First-principles data

formula, case, functional, greatest force pulling the TiO back [eV/Å], rise of the TiO at the greatest force [Å], angle of its flight from the normal (as the TiO comes clear) [degrees], kinetic energy of its lateral motion (as the TiO comes clear) [eV], kinetic energy of its rotation and vibration (as the TiO comes clear) [eV], kinetic energy of the slab (as the TiO comes clear) [eV]
TiN(100) after 8.4 per nm² N-to-2 O replacements on the bare surface, "recoil ejection of TiO from the surface, collective outward surface-normal recoil of 12.57 eV on TiO with its co-shared ligands, 1 Ti-N, 3 Ti-O and 2 O-Ti substrate bonds, Ti 2.55 Å below the highest atom, 0.71 nm² cell, 0 K, one trajectory", r²SCAN molecular dynamics, 5.04, 1.48, 23, 0.12, 0.12, 1.64